First-principles data

## BaVF6 (R-3m, No. 166), (11-20)-oriented surface, 3.7 Å thin film
DFT-PBEsol results
magnetic moment: 0.12 μ_B/atom

## NbTeBr3 (P2/c)
PBEsol+DMFT results
largest lasting magnetic moment of any d shell in the paramagnetic regime: 0.021 Bohr magnetons
largest equal-time local magnetic moment of any d shell: 1.592 Bohr magnetons